{"formula": "InAl2GaAs2Sb2", "sg": "Pm", "case": "+1.5% biaxial strain in the (010) plane, other dimensions held", "xc": "PET-OMAD-S (machine-learned potential)", "energy relative to the unstrained structure [meV per atom]": 4.751, "average in-plane stress (tensile positive) [GPa]": 1.817}
{"formula": "Mn6SiGe2", "sg": "P-62m", "xc": "DFT (r2SCAN)", "remark": "without LO-TO splitting", "highest Γ-point phonon frequency [cm⁻¹]": 468}
{"formula": "L12 TaCo₃", "sg": "Pm3̄m, No. 221", "xc": "DFT (r2SCAN)", "length of lattice vector a [Å]": 3.600, "mass per unit volume [g/cm³]": 12.73, "mean nearest-neighbor separation [Å]": 2.546, "shortest Ta nearest-neighbour distance [Å]": 2.546, "longest Ta–neighbour distance in the first coordination sphere [Å]": 2.546, "experiment": "a = 3.647 Å (α, Cu3Au type, metastable phase, X-ray diffraction), density 12.25 g/cm³ (α, Cu3Au type, X-ray density, metastable phase, X-ray diffraction)"}
{"formula": "HfZrGe₂As₂", "sg": "P4mm, No. 99", "xc": "optB88-vdW", "calculated E_gap [eV]": 0.00}
{"formula": "CaPtAgGe₂", "sg": "F222, No. 22", "case": "in the unit cell of SrPtAgGe₂", "xc": "DFT (PBEsol)", "mean nearest-neighbor separation [Å]": 2.714, "mean bond length between the Ca site and its 16 nearest neighbours [Å]": 3.382}
{"formula": "RbCd₂BO₃Cl₂", "sg": "R32, No. 155", "xc": "DFT (r2SCAN)", "hole conductivity effective mass (directional harmonic mean) [mₑ]": 2.184, "highest Γ-point phonon frequency of the simulation cell [cm⁻¹]": 1244}
{"formula": "In₄AlAs₃Sb₂", "sg": "R3m, No. 160", "case": "-1.5% equibiaxial strain in (0001)", "xc": "DFT (PBEsol)", "N(E) within ~0.2 eV of E_F [states/eV per atom]": 0.040, "energy relative to the unstrained structure [meV per atom]": 4.424, "average in-plane stress (tensile positive) [GPa]": -1.627}
{"formula": "TaNbCo3Cu", "sg": "R3m", "case": "+3% biaxial strain in the (0001) plane", "xc": "DFT (r2SCAN)", "lowest zone-center optical phonon frequency (negative if imaginary) [cm⁻¹]": -80.43}